Calculated properties

Q: What does HSE06 give for a gallium-on-aluminum substitution (next to 2 P and 2 Sb) in In2AlPSb2 (Cm, #8) (1 of 6 replaced) (remark: doubtful: it includes the strain energy of another functional's geometry)?
A: The substitution energy is 0.30 eV.